Calculated properties

According to r²SCAN with HSE06 band edges, a zinc vacancy (V_Zn) in AlCuSe4Zn2 (space group I-42m) (remark: further charges may be stable) has a trap level Et − Ev (-/2-) of 0.86 eV and a trap depth Ec − Et (-/2-) of 1.37 eV.

At the r²SCAN with HSE06 band edges level, a carbon-for-oxygen substitution (C_O) in O12Sc6Te (space group R-3) (at (0.03, 0.19, 0.88), Wyckoff 18f) shows a luminescence band width at 300 K for capture of an electron by the defect with charge +2 of 0.85 eV.

At the r²SCAN with HSE06 band edges level, a sulfur antisite on the arsenic site (S_As) in AsCu3S4 (space group I-42m) (at the defect's most favorable μ limit) (remark: further charges may be stable) shows an E_form (EF at midgap) of 1.69 eV.

At the HSE06 level, the (100) surface of LiAlCl4 (space group P21/c) (ending in Cl over Li, from the bulk band edges) shows an electron affinity (EA) of 1.8 eV.